Calculated properties

Crystal, Method, Remark, Result
transfer of HN(CH₃)₂ from adsorbed Mo(HN(CH₃)₂)(NH) to the Mo/N-terminated β-Mo₂N(001) surface to leave adsorbed Mo(NH), harmonic transition-state theory on r2SCAN+rVV10//rev-vdW-DF2, the same calculation in rev-vdW-DF2 missed its lab check on barriers, "200 °C forward rate constant, log10(k/s⁻¹) 0.8; 300 °C forward rate constant, log10(k/s⁻¹) 2.9; 400 °C forward rate constant, log10(k/s⁻¹) 4.4"
elementary step RuO₃* + * → RuO₂* + O* on Ru(101̄1), harmonic transition-state theory on rev-vdW-DF2, this method missed its lab check on barriers, "200 °C forward rate constant, log10(k/s⁻¹) 12.0; 300 °C forward rate constant, log10(k/s⁻¹) 12.2; 400 °C forward rate constant, log10(k/s⁻¹) 12.3; log₁₀(k_−1/s⁻¹), reverse step, per site with θ = 1 for each reacting adsorbate, T = 300 °C 0.8; log10 of the probability of reaction per surface impingement from the gas at 300 °C 0.0"
elementary step CH₂* + * → CH* + H* on Co(0001), harmonic transition-state theory on optB88-vdW//rev-vdW-DF2, the same calculation in rev-vdW-DF2 missed its lab check on barriers, "200 °C forward rate constant, log10(k/s⁻¹) 11.3; 300 °C forward rate constant, log10(k/s⁻¹) 11.6; 400 °C forward rate constant, log10(k/s⁻¹) 11.8; log₁₀(k_−1/s⁻¹), reverse step, per site with θ = 1 for each reacting adsorbate, T = 300 °C 8.2"
the reaction NH2NH* → NH2* + NH* on N/Ti-terminated TiN(100), harmonic transition-state theory on rev-vdW-DF2, this method missed its lab check on barriers, "200 °C forward rate constant, log10(k/s⁻¹) 4.9; 300 °C forward rate constant, log10(k/s⁻¹) 6.4; 400 °C forward rate constant, log10(k/s⁻¹) 7.5; log₁₀(k_−1/s⁻¹), reverse step, per site with θ = 1 for each reacting adsorbate, T = 300 °C -1.2"
reaction MoH(EtCp)2* → Mo(EtCp)2* + H* on Mo(110), harmonic transition-state theory on rev-vdW-DF2, this method missed its lab check on barriers, "200 °C forward rate constant, log10(k/s⁻¹) 12.3; 300 °C forward rate constant, log10(k/s⁻¹) 12.5; 400 °C forward rate constant, log10(k/s⁻¹) 12.7; log₁₀(k_−1/s⁻¹), reverse step, per site with θ = 1 for each reacting adsorbate, T = 300 °C 10.2"
elementary step AlH₂Cl* + * → AlH₂* + Cl* on Cu(111), harmonic transition-state theory on optB88-vdW//rev-vdW-DF2, the same calculation in rev-vdW-DF2 missed its lab check on barriers, "200 °C forward rate constant, log10(k/s⁻¹) 7.5; 300 °C forward rate constant, log10(k/s⁻¹) 8.4; 400 °C forward rate constant, log10(k/s⁻¹) 9.1; log₁₀(k_−1/s⁻¹), reverse step, per site with θ = 1 for each reacting adsorbate, T = 300 °C 12.1; log10 of the probability of reaction per surface impingement from the gas at 300 °C 0.0"
Mo(OH)* → Mo* + OH* step on silicon-terminated Mo₅Si₃(110), harmonic transition-state theory on optB88-vdW//rev-vdW-DF2, the same calculation in rev-vdW-DF2 missed its lab check on barriers; an earlier saddle may be higher, "200 °C forward rate constant, log10(k/s⁻¹) 2.4; 300 °C forward rate constant, log10(k/s⁻¹) 4.1; 400 °C forward rate constant, log10(k/s⁻¹) 5.3; log₁₀(k_−1/s⁻¹), reverse step, per site with θ = 1 for each reacting adsorbate, T = 300 °C 11.3"
CH₃CCCCH₃* → CH₃CC* + CH₃C* on Al-terminated RuAl(100), harmonic transition-state theory on optB88-vdW//rev-vdW-DF2, the same calculation in rev-vdW-DF2 missed its lab check on barriers; the saddle has no imaginary mode on a rigid slab, "200 °C forward rate constant, log10(k/s⁻¹) -2.3; 300 °C forward rate constant, log10(k/s⁻¹) 0.3; 400 °C forward rate constant, log10(k/s⁻¹) 2.1; log₁₀(k_−1/s⁻¹), reverse step, per site with θ = 1 for each reacting adsorbate, T = 300 °C 10.1"
the reaction TiCl4* + AlI2* → AlClI2* + TiCl3* on Al-terminated γ-TiAl(110), harmonic transition-state theory on rev-vdW-DF2, this method missed its lab check on barriers; further bonds break past the saddle, "lg(k_f/s⁻¹) at 200 °C, site-normalised, unit coverages 8.3; lg(k_f/s⁻¹) at 300 °C, site-normalised, unit coverages 9.1; lg(k_f/s⁻¹) at 400 °C, site-normalised, unit coverages 9.7; log₁₀(k_−1/s⁻¹), reverse step, per site with θ = 1 for each reacting adsorbate, T = 300 °C 11.7"
elementary step SiCl₂I₂* → SiCl₂I* + I* on Si-terminated MoSi₂(101̄1) (hexagonal phase), harmonic transition-state theory on r2SCAN+rVV10//rev-vdW-DF2, the same calculation in rev-vdW-DF2 missed its lab check on barriers; the surface itself rearranges, "200 °C forward rate constant, log10(k/s⁻¹) 7.4; 300 °C forward rate constant, log10(k/s⁻¹) 8.3; 400 °C forward rate constant, log10(k/s⁻¹) 8.9; log₁₀(k_−1/s⁻¹), reverse step, per site with θ = 1 for each reacting adsorbate, T = 300 °C -5.3; log10 of the probability of reaction per surface impingement from the gas at 300 °C -3.7"
Si₃H₈* → SiH₃SiH₂* + SiH₃* on Si-terminated CoSi₂(111), harmonic transition-state theory on r2SCAN+rVV10//rev-vdW-DF2, "the same calculation in rev-vdW-DF2 missed its lab check on barriers; an adsorbed state has a lower form, perhaps behind a barrier", "200 °C forward rate constant, log10(k/s⁻¹) 4.3; 300 °C forward rate constant, log10(k/s⁻¹) 5.6; 400 °C forward rate constant, log10(k/s⁻¹) 6.6"
dissociation of adsorbed SiHI₂ into SiI₂* and H* on Si-terminated NbSi₂(101̄2), harmonic transition-state theory on rev-vdW-DF2, this method missed its lab check on barriers, "200 °C forward rate constant, log10(k/s⁻¹) 11.0; 300 °C forward rate constant, log10(k/s⁻¹) 11.3; 400 °C forward rate constant, log10(k/s⁻¹) 11.6"